DFT results

Compound	Symmetry	System	Functional	Remark	Result
TiSi<sub>2</sub>	Fddd, #70	suspended 0.75 nm diameter [100]-oriented nanowire, a < b < c setting, 15 atoms per wire unit cell, composition Ti<sub>5</sub>Si<sub>10</sub>	r²SCAN	not checked against measurements; partly reconstructed from the ideal cut	energy ΔE above the bulk crystalline phase (T = 0 K) 0.821 eV atom⁻¹; effective surface energy γ<sub>eff</sub> at 0 K (excess energy per nominal area) 1.76 J/m2
PtSi	Pnma, #62	suspended 0.57 nm diameter [010]-oriented nanowire, modeled as a periodic Pt<sub>3</sub>Si<sub>3</sub> cell of 6 atoms	PBEsol on rescaled r2SCAN geometries	not checked against measurements; run without spin, though it may be magnetic	energy ΔE above the bulk crystalline phase (T = 0 K) 1.162 eV atom⁻¹; effective surface energy γ<sub>eff</sub> at 0 K (excess energy per nominal area) 1.76 J/m2
Pt	Fm-3m, #225	free-standing (111) slab, 0.23 nm thick,, 1 monolayer	RPBE on rescaled PBEsol geometries	not checked against measurements	energy ΔE above the bulk crystalline phase (T = 0 K) 1.034 eV atom⁻¹; effective surface energy γ<sub>eff</sub> at 0 K (excess energy per nominal area) 1.20 J/m2
AlCo	Pm-3m, #221	suspended 1.26 nm diameter [111]-oriented nanowire, modeled as a periodic Al<sub>27</sub>Co<sub>27</sub> cell of 54 atoms	RPBE on rescaled PBEsol geometries	not checked against measurements	energy ΔE above the bulk crystalline phase (T = 0 K) 0.512 eV atom⁻¹; effective surface energy γ<sub>eff</sub> at 0 K (excess energy per nominal area) 2.22 J/m2
MoP	P-6m2	free-standing 3.02 nm thick (0001) film, 19 atomic layers, both faces P-terminated	RPBE on rescaled r2SCAN geometries	not checked against measurements	energy per atom relative to the bulk crystal at 0 K (excess atoms referenced to black phosphorus) 0.065 eV atom⁻¹; 0 K surface excess energy per nominal area with a black phosphorus reservoir for off-stoichiometric atoms 1.08 J/m2
TaN	P-6m2, #187	free-standing (0001) slab, 2.16 nm thick,, 15 atomic layers, symmetric Ta termination	PBEsol on rescaled r2SCAN geometries	not checked against measurements	energy per atom relative to the bulk crystal at 0 K (excess atoms referenced to Ta metal) 0.210 eV atom⁻¹; excess energy normalised by nominal surface area (T = 0 K, extra atoms referred to tantalum metal) 3.41 J/m2
Ru	P6<sub>3</sub>/mmc, #194	free-standing (10-10) slab, 1.88 nm thick,, 16 atomic planes, both surfaces ending in Ru 0.78 Å above the adjacent plane as cut	PBEsol on rescaled r2SCAN geometries	not checked against measurements	energy ΔE above the bulk crystalline phase (T = 0 K) 0.304 eV atom⁻¹; effective surface energy γ<sub>eff</sub> at 0 K (excess energy per nominal area) 3.42 J/m2
NiSi<sub>2</sub>	Fm-3m, #225	free-standing (110) slab, 0.38 nm thick,, 2-atomic-layer-thick film	PBEsol on rescaled r2SCAN geometries	not checked against measurements	energy ΔE above the bulk crystalline phase (T = 0 K) 0.626 eV atom⁻¹; effective surface energy γ<sub>eff</sub> at 0 K (excess energy per nominal area) 1.46 J/m2
Al<sub>2</sub>Cu	I4/mcm, #140	free-standing (110) slab, 2.83 nm thick,, 27 atomic layers, Al termination top and bottom, bulk-truncated d<sub>12</sub>(Al–Cu) = 0.77 Å	PBEsol on rescaled r2SCAN geometries	not checked against measurements	energy per atom relative to the bulk crystal at 0 K (excess atoms referenced to Cu metal) 0.073 eV atom⁻¹; excess energy normalised by nominal surface area (T = 0 K, extra atoms referred to copper metal) 1.15 J/m2
Mo<sub>2</sub>N	I4<sub>1</sub>/amd, #141	free-standing (101) slab, 0.75 nm thick,, atomic layers: 12, termination: Mo on both faces, as-cut spacing to next Mo/N layer: 0.94 Å	PBEsol on rescaled r2SCAN geometries	not checked against measurements	energy ΔE above the bulk crystalline phase (T = 0 K) 0.606 eV atom⁻¹; effective surface energy γ<sub>eff</sub> at 0 K (excess energy per nominal area) 3.08 J/m2
Cu	Fm-3m, #225	suspended 0.61 nm diameter [100]-oriented nanowire, 9 atoms/cell	PBEsol on rescaled r2SCAN geometries	not checked against measurements	energy ΔE above the bulk crystalline phase (T = 0 K) 0.977 eV atom⁻¹; effective surface energy γ<sub>eff</sub> at 0 K (excess energy per nominal area) 2.09 J/m2
Rh	Fm-3m, #225	suspended 0.56 nm diameter [111]-oriented nanowire, 12 atoms/cell	r²SCAN	not checked against measurements; magnetic here, unlike the bulk, perhaps spuriously	energy ΔE above the bulk crystalline phase (T = 0 K) 1.624 eV atom⁻¹; effective surface energy γ<sub>eff</sub> at 0 K (excess energy per nominal area) 2.67 J/m2
CoSi	P2<sub>1</sub>3, #198	free-standing (100) slab, 0.66 nm thick,, 12 layers of atoms, each face ending in cobalt and silicon, cut 0.87 Å above the Co/Si layer beneath	RPBE on rescaled r2SCAN geometries	not checked against measurements	energy ΔE above the bulk crystalline phase (T = 0 K) 0.356 eV atom⁻¹; effective surface energy γ<sub>eff</sub> at 0 K (excess energy per nominal area) 1.72 J/m2
Os	P6<sub>3</sub>/mmc, #194	free-standing (0001) slab, 3.02 nm thick,, 14-atomic-layer-thick film	RPBE on rescaled r2SCAN geometries	not checked against measurements	energy ΔE above the bulk crystalline phase (T = 0 K) 0.163 eV atom⁻¹; effective surface energy γ<sub>eff</sub> at 0 K (excess energy per nominal area) 2.76 J/m2
Au	Fm-3m, #225	suspended 1.32 nm diameter [100]-oriented nanowire, 32 atoms/cell	PBEsol on rescaled r2SCAN geometries	not checked against measurements	energy ΔE above the bulk crystalline phase (T = 0 K) 0.426 eV atom⁻¹; effective surface energy γ<sub>eff</sub> at 0 K (excess energy per nominal area) 1.31 J/m2
WC	P-6m2, #187	suspended 0.46 nm diameter [10-10]-oriented nanowire, modeled as a periodic W<sub>4</sub>C<sub>4</sub> cell of 8 atoms	RPBE on rescaled r2SCAN geometries	not checked against measurements; partly reconstructed from the ideal cut	energy ΔE above the bulk crystalline phase (T = 0 K) 1.889 eV atom⁻¹; effective surface energy γ<sub>eff</sub> at 0 K (excess energy per nominal area) 3.28 J/m2
AlRh	Pm-3m, #221	suspended 0.82 nm diameter [100]-oriented nanowire, modeled as a periodic Al<sub>6</sub>Rh<sub>6</sub> cell of 12 atoms	PBEsol on rescaled r2SCAN geometries	not checked against measurements	energy ΔE above the bulk crystalline phase (T = 0 K) 0.985 eV atom⁻¹; effective surface energy γ<sub>eff</sub> at 0 K (excess energy per nominal area) 2.47 J/m2
TiSi	Pnma, #62	free-standing (100) slab, 0.65 nm thick,, 8 atomic layers, Ti termination top and bottom, bulk-truncated d<sub>12</sub>(Ti–Si) = 0.86 Å	r²SCAN	not checked against measurements	energy ΔE above the bulk crystalline phase (T = 0 K) 0.686 eV atom⁻¹; effective surface energy γ<sub>eff</sub> at 0 K (excess energy per nominal area) 2.42 J/m2
AlNi	Pm-3m, #221	free-standing (100) slab, 0.43 nm thick,, 3 atomic layers, symmetric Al termination	RPBE on rescaled r2SCAN geometries	not checked against measurements	energy per atom relative to the bulk crystal at 0 K (excess atoms referenced to Al metal) 0.431 eV atom⁻¹; excess energy normalised by nominal surface area (T = 0 K, extra atoms referred to aluminum metal) 1.22 J/m2
CoSi<sub>2</sub>	Fm-3m, #225	free-standing (111) slab, 2.97 nm thick,, 29 atomic planes, both surfaces truncated at the Si plane 1.53 Å above the next Si plane	r²SCAN	not checked against measurements	E − E<sub>bulk</sub> per atom (0 K, μ of excess atoms set to that of diamond-cubic Si) 0.108 eV atom⁻¹; nominal-area surface energy γ (0 K, excess atoms at the chemical potential of bulk Si in the diamond structure) 2.06 J/m2
AlRu	Pm-3m, #221	suspended 1.47 nm diameter [100]-oriented nanowire, modeled as a periodic Al<sub>19</sub>Ru<sub>19</sub> cell of 38 atoms	RPBE on rescaled r2SCAN geometries	not checked against measurements	energy ΔE above the bulk crystalline phase (T = 0 K) 0.531 eV atom⁻¹; effective surface energy γ<sub>eff</sub> at 0 K (excess energy per nominal area) 2.30 J/m2
Mo<sub>3</sub>Si	Pm-3n, #223	free-standing (110) slab, 0.43 nm thick,, 5 atomic layers, symmetric Si termination	RPBE on rescaled r2SCAN geometries	not checked against measurements	E − E<sub>bulk</sub> per atom (0 K, μ of excess atoms set to that of diamond-cubic Si) 0.590 eV atom⁻¹; nominal-area surface energy γ (0 K, excess atoms at the chemical potential of bulk Si in the diamond structure) 1.38 J/m2
NbP	I41md	free-standing 1.25 nm diameter [110] nanowire, 36 atoms per repeat, as Nb18P18	PBEsol on rescaled r2SCAN geometries	not checked against measurements; partly reconstructed from the ideal cut	energy ΔE above the bulk crystalline phase (T = 0 K) 0.731 eV atom⁻¹; effective surface energy γ<sub>eff</sub> at 0 K (excess energy per nominal area) 2.31 J/m2
Ag	Fm-3m	free-standing 0.62 nm thick (100) film, 3 atomic layers	PBEsol on rescaled r2SCAN geometries	not checked against measurements	energy ΔE above the bulk crystalline phase (T = 0 K) 0.383 eV atom⁻¹; effective surface energy γ<sub>eff</sub> at 0 K (excess energy per nominal area) 1.12 J/m2